Computed values

PBE gives the (1 1 0) surface of L10 PdNi (P4/mmm) (7.7 Å thin film) a surface energy of 1.7 J m⁻².
PBE predicts that the (0 0 1) surface of Nb$_{2}$CrCN$_{2}$ (Immm) (18.4 Å thin film) (remark: doubtful: it includes the strain energy of another functional's geometry) has a surface energy of 1.7 J m⁻².
PBE gives the (0 0 1) surface of Co$_{2}$GeSi (P2$_{1}$) (4.5 Å thin film) (remark: doubtful: it includes the strain energy of another functional's geometry) a surface energy of 1.8 J m⁻².
PET-OMat-S (machine-learned potential) predicts that the (11-20) surface of GaAlP2 (P3m1) (3.9 Å film) has a surface energy of 0.6 J m⁻².
PET-OMat-S (machine-learned potential) gives the (11-20) surface of InGaAlP3 (P3m1) (4.0 Å film) a surface energy of 0.5 J m⁻².
PBE+D3(BJ) gives the (1 0 0) surface of K2NiF4-type rubidium tetrachlorocadmate (13.0 Å thin film) (remark: doubtful: it includes the strain energy of another functional's geometry) a surface energy of 0.2 J m⁻².
PBE gives the (11$\bar{2}$0) surface of Al$_{2}$InAs$_{3}$ (P3m1) (4.2 Å thin film) a surface energy of 0.5 J m⁻².
When GaP (F-43m) is measured, the surface energy is 0.94 J/m² ((110) face, fracture energy, fracture experiments). PET-OMAD-S (machine-learned potential) gives the (0001) surface of gallium phosphide (R$\bar{3}$m) (6.4 Å thin film) a surface energy of 1.0 J m⁻².
As measured, ZrC (Fm-3m) has a mean surface energy of 0.9 J/m². rVV10 gives the (0 0 1) surface of rock-salt zirconium carbide (Fm$\bar{3}$m) (18.7 Å thin film) (remark: doubtful: it includes the strain energy of another functional's geometry) a surface energy of 1.8 J m⁻².
r2SCAN gives the (0 0 1) surface of rutile vanadium dioxide (5.6 Å thin film) (remark: doubtful: it includes the strain energy of another functional's geometry) a surface energy of 1.3 J m⁻².
r2SCAN gives the (0001) surface of MoSnSi (P3212) (7.0 Å film) a surface energy of 1.3 J m⁻².
As measured, ZrO2 (monoclinic, P21/c) has a mean surface energy of 2.9 J/m² (surface enthalpy, hydrated surface, averaged over facets, calorimetry on nanoparticles). PBE predicts that the (0 0 1) surface of anatase-type zirconia (5.3 Å thin film) (remark: doubtful: it includes the strain energy of another functional's geometry) has a surface energy of 1.1 J m⁻².
PET-OMat-S (machine-learned potential) gives the (100) surface of V2Al5 (P4/mbm) (4.5 Å film) a surface energy of 1.9 J m⁻².
PBE gives the (1 0 0) surface of WAlGaO$_{6}$ (P$\bar{4}$2$_{1}$m) (9.2 Å thin film) a surface energy of 1.0 J m⁻².
PBE gives the (001) surface of ScGaO3 (C2/m) (5.9 Å film) a surface energy of 1.1 J m⁻².
PET-OMat-S (machine-learned potential) predicts that the (0 1 0) surface of Mn$_{3}$S$_{2}$Se (Immm) (7.3 Å thin film) has a surface energy of 0.3 J m⁻².